We ran rev-vdW-DF2 on HCOO adsorbed on Ru(0001) precovered with 0.6 cymene per nm² (1.59 nm² cell, cymene: p-cymene) and found that its shortest bond from adsorbate O to surface Ru is 2.12 Å, its O-C bond length within the adsorbate is 1.27 Å and its C-H bond length within the adsorbate is 1.11 Å.